Calculated properties

rhombohedral PdB4 (R-3m, rhombohedral) / r2SCAN / ΔEf 0.11 eV/atom
PtNi2Ga3 (P4/mmm) / r2SCAN / ΔEf -0.39 eV/atom